Computed values

Crystal & Symmetry & Method & Remark & Result \\
\hline
KSc$_2$Ta$_7$C$_9$ & No. 123 & r2SCAN meta-GGA & the magnetic order is undecided & maximum atomic magnetic moment μ$_{max}$ 0.12 μ_B; saturation magnetic polarisation J$_s$ 0.03 T; Fermi-level spin polarization magnitude 17 % \\
Fe$_3$Pd & No. 129 & r2SCAN meta-GGA & - & maximum atomic magnetic moment μ$_{max}$ 3.15 μ_B; saturation magnetic polarisation J$_s$ 2.06 T; Fermi-level spin polarization magnitude 63 %; energy advantage of parallel spin alignment over the best alternative arrangement 4 meV per magnetic atom \\
Y$_3$PuGe$_3$ & No. 5 & r2SCAN meta-GGA & - & maximum atomic magnetic moment μ$_{max}$ 4.90 μ_B; saturation magnetic polarisation J$_s$ 0.00 T; Fermi-level spin polarization magnitude 0.00 %; energy advantage of parallel spin alignment over the best alternative arrangement -12.5 meV per magnetic atom \\
RuZn$_3$ & No. 139 & r2SCAN meta-GGA & - & maximum atomic magnetic moment μ$_{max}$ 0.50 μ_B; saturation magnetic polarisation J$_s$ 0.10 T; Fermi-level spin polarization magnitude 3 %; energy advantage of parallel spin alignment over the best alternative arrangement 12 meV per magnetic atom \\